DFT results

Task: estimate the DFT (r2SCAN) result for Ca4AgZn3 (space group R-3m).
Answer: EFG tensor eigenvalue Vzz for Ag -0.50 ×10²¹ V/m² and EFG asymmetry (Ag) 0.00

Q: What does DFT (r2SCAN) give for MoMgSr2O6 double perovskite (space group P21/c, monoclinic)?
A: The E_above_hull is 0.0 meV atom⁻¹, the cohesive energy is 5.70 eV per atom and the crystal density is 5.28 g/cm3.

Task: estimate the DFT (r2SCAN) result for Ga4AuPt3Y2 (space group P-4m2, tetragonal).
Answer: ε1 at 633 nm -7.7 and ε″(633 nm) 12

Task: estimate the r2SCAN+rVV10 result for C5HBrClN3S (space group P21/c, monoclinic).
Answer: 2p-projected electron count per C site in the occupied bands 2.5, barycentre of the filled part of the C 2p band referenced to the valence band edge Ev -5.58 eV, 1s-projected electron count per H site in the occupied bands 0.7, barycentre of the filled part of the H 1s band referenced to the valence band edge Ev -5.84 eV, 2p-projected electron count per N site in the occupied bands 3.6 and barycentre of the filled part of the N 2p band referenced to the valence band edge Ev -3.87 eV

Q: What does r2SCAN with spin–orbit coupling give for GaInSiF6 (space group P3m1, trigonal)?
A: The SOC-induced valence-band spin splitting is 5 meV and the CB spin splitting is 87 meV.

Q: What does DFT (r2SCAN) give for GaZr4S8 (space group F-43m)?
A: The unscreened Drude plasma energy is 2.90 eV, the energy of the lowest plasmon mode is 1.49 eV, the optical transparency window width ΔE above the plasmon is 0.00 eV, the opaque-surface solar absorptance α_sol is 65 %, the luminous transmittance of a 10 nm thick film is 83 % and the mean interband ε″ (800–2500 nm) is 8.5.

Q: What does DFT (r2SCAN) give for Rh3ScLa2Ge4 (space group P-4m2, tetragonal) (remark: metallic, and in good metals electrons carry most of the heat)?
A: The bulk modulus divided by modulus of rigidity is 3.03, the longitudinal acoustic velocity is 4.68 km/s, the shear wave velocity is 2.24 km/s, the average acoustic velocity is 2.52 km/s, the TD is 278 K and the κ_min is 0.70 W m-1 K-1.

Task: estimate the r2SCAN shifted to the HSE06 gap result for SeO2 (space group P41212, tetragonal).
Answer: n∞ 2.13, ε∞ 4.52, real part of the complex refractive index at 589 nm 2.21, long-wavelength birefringence 0.132, birefringence Δn at 589 nm 0.137 and νd 17
As measured, SeO2 (P42/mbc) has a refractive index of 1.76 (at 589 nm) and a size of the birefringence of 0.03 (at 589 nm).

Q: What does DFT (r2SCAN) give for Au3Ba4Ge (space group Pmm2, orthorhombic)?
A: The unscreened Drude plasma energy is 2.63 eV, the minimum unscreened ħω_p over polarizations is 1.46 eV, the energy of the lowest plasmon mode is 7.36 eV, the plasmonic FOM (−Re ε/Im ε) at 633 nm is 0.16, the opaque-surface solar absorptance α_sol is 52 % and the luminous transmittance of a 10 nm thick film is 46 %.

Q: What does r2SCAN shifted to the HSE06 gap give for Sr6N3Br2Cl (space group P-3m1)?
A: The n∞ is 2.08, the ε∞ is 4.34, the real part of the complex refractive index at 589 nm is 2.19, the long-wavelength birefringence is 0.018, the birefringence Δn at 589 nm is 0.018 and the νd is 11.

Task: estimate the DFT (r2SCAN) result for Ni9ZnAs2 (space group I4/mmm).
Answer: magnitude of CQ(As) 3.48 MHz and highest pure quadrupole resonance frequency of arsenic 1.74 MHz

Task: estimate the r2SCAN+rVV10 result for C7H6O3S (space group P21/c, monoclinic).
Answer: C–H nearest-neighbor distance 1.08 angstrom, C–O nearest-neighbor distance 1.23 angstrom, closest C–C contact distance 1.37 angstrom and C–S nearest-neighbor distance 1.71 angstrom

Task: estimate the r2SCAN+rVV10 result for Hg3Tl2S4 (space group C2/c, monoclinic).
Answer: ΔE(VB1–VB2) 0.00 eV

Q: What does DFT (r2SCAN) give for Fe4Au (space group I4/m)?
A: The EFG tensor eigenvalue Vzz for Fe is 4.07 ×10²¹ V/m² and the EFG asymmetry (Fe) is 0.03.

Task: estimate the DFT (r2SCAN) result for Zr3AlGe5 (space group Amm2).
Answer: average Bader volume of Zr 14.7 Å3, average Bader volume of Al 13.2 Å3 and average Bader volume of Ge 21.2 Å3

Task: estimate the DFT (r2SCAN) result for Fe2IrGe (space group F-43m).
Answer: reflectivity for light of wavelength 450 nm 41 %, reflectivity for light of wavelength 550 nm 60 %, reflectivity for light of wavelength 633 nm 64 % and reflectivity for light of wavelength 650 nm 63 %

Q: What does DFT (r2SCAN) give for Ga3NiLa2 (space group Fmmm, orthorhombic)?
A: The EFG tensor eigenvalue Vzz for Ni is 5.85 ×10²¹ V/m², the EFG asymmetry (Ni) is 0.06, the magnitude of CQ(Ni) is 22.9 MHz and the highest pure quadrupole resonance frequency of nickel is 11.5 MHz.

Q: What does DFT (r2SCAN) give for TaGdSr2O6 (space group C2/m, monoclinic)?
A: The 5d-projected electron count per Gd site in the occupied bands is 1.3, the barycentre of the filled part of the Gd 5d band referenced to the valence band edge Ev is -2.46 eV, the 4f-projected electron count per Gd site in the occupied bands is 7.1, the barycentre of the filled part of the Gd 4f band referenced to the valence band edge Ev is -1.73 eV, the 5d-projected electron count per Ta site in the occupied bands is 2.3 and the barycentre of the filled part of the Ta 5d band referenced to the valence band edge Ev is -3.37 eV.

Task: estimate the DFT (r2SCAN) result for Pd8TiSb2 (space group Immm, orthorhombic).
Answer: mean atoms-in-molecules (AIM) charge on Ti 1.59 e, mean atoms-in-molecules (AIM) charge on Pd -0.34 e and mean atoms-in-molecules (AIM) charge on Sb 0.57 e

Task: estimate the r2SCAN+rVV10 result for Na2KCsI4 (space group P2/m, monoclinic).
Answer: magnitude of CQ(K) 1.26 MHz and highest pure quadrupole resonance frequency of potassium 0.640 MHz

Task: estimate the DFT (r2SCAN) result for AgCuVO4 (space group Pnma).
Answer: electron density-of-states effective mass 19 m_0, electron effective density of states (Nc) at 300 K 2.1e+21 cm^-3, splitting between the lowest CB and the next like-spin CB 0.00 eV, hole mass 6.2 m_0, hole DOS mass mdh 8.6 m_0 and valence band effective density of states Nv at 300 K 6.3e+20 cm^-3

Q: What does r2SCAN+rVV10 give for C2H8Cl2N4NiS2 (space group Cc, monoclinic)?
A: The shear modulus is 7.2 GPa, the modulus of elasticity in tension is 18.8 GPa, the Poisson ratio (ν) is 0.31, the crystal density is 2.00 g/cm3, the bulk modulus is 14.6 GPa and the universal anisotropy factor AU is 1.1.

Q: What does DFT (r2SCAN) give for OsSrKO4 (space group I4mm, tetragonal)?
A: The formation enthalpy is -1.9 eV per atom.

Q: What does DFT (r2SCAN) give for the 193Ir Mössbauer spectrum of LaIrAsO (space group P4/nmm)?
A: The isomer shift at Ir nuclei with respect to a metallic Ir absorber is -0.86 mm/s.

Q: What does DFT (r2SCAN) give for RhNi4Sc (space group F-43m, cubic)?
A: The magnetization M is 0.4 μ_B/atom.

Q: What does DFT (r2SCAN) give for RuNi3Ti8 (space group P4/mmm, tetragonal)?
A: The volume per atom is 15 Å³/atom.

Task: estimate the DFT (r2SCAN) result for Ir5La2P2 (space group P4/mmm, tetragonal).
Answer: electronic DOS at the Fermi energy 0.27 per eV per atom

Task: estimate the DFT (r2SCAN) result for CrSr4N4 (space group Pnma, orthorhombic).
Answer: formation enthalpy -0.9 eV per atom

Q: What does DFT (r2SCAN) give for Na6HF5 (space group C2/m, monoclinic)?
A: The hole mass 6° off [101] is 7.5 m_0, the m*h,b is 11 m_0 and the hole mass 6° off [10−1] is 13 m_0.

Task: estimate the DFT (r2SCAN) result for MgZnAl14 (space group Amm2).
Answer: ε1 at 633 nm -60 and ε″(633 nm) 18

Q: What does DFT (r2SCAN) give for Al3Ta4Y2N3 (space group C2/c, monoclinic)?
A: The Y 4d projected DOS at the Fermi level (states/eV per Y atom) is 0.47, the Ta 5d projected DOS at the Fermi level (states/eV per Ta atom) is 0.73, the Al 3p projected DOS at the Fermi level (states/eV per Al atom) is 0.15 and the N 2p projected DOS at the Fermi level (states/eV per N atom) is 0.11.

Q: What does DFT (r2SCAN) give for SnAu2La2 (space group Immm, orthorhombic)?
A: The imaginary part of the dielectric constant due to interband transitions at 3 eV is 9.0 and the imaginary part of the dielectric constant due to interband transitions at 5 eV is 9.4.